First-principles data

a-Al₂O₃ slab with 7.2 surface OH per nm², reaction O-H* + GaCl3 → O-GaCl2* + HCl, surface cell area 1.11 nm², p = 10 Pa
functional: transition-state theory on ωB97M-V//r2SCAN+rVV10
remark: not checked against measurements; one patch of a glass that a learned potential made; other bonds change too; the slab has a lower form
Arrhenius activation energy of desorption of the gaseous product (250 °C): 0.26 eV
log10 of the rate constant of desorption of the gaseous product in s⁻¹ (250 °C): 12.4